Simulation summary

Within r2SCAN+U, rhombohedral Sc2AlVO6 in #146 is found to have an electron density of states mass of 10 m_e, an effective density of conduction states at 300 K of 8.5e+20 per cm³, a distance to the next conduction band of its spin of 0.94 eV, a hole mass of 13 m_e, a hole density of states mass of 16 m_e and an effective density of valence states at 300 K of 1.6e+21 per cm³.
monoclinic Rb3K4AgBr8 in #12 was studied in r2SCAN+rVV10, where its electron density of states mass equals 0.42 m_e, its effective density of conduction states at 300 K equals 6.8e+18 per cm³, its distance to the next conduction band equals 1.85 eV, its hole mass equals 10 m_e, its hole density of states mass equals 10 m_e and its effective density of valence states at 300 K equals 8.4e+20 per cm³.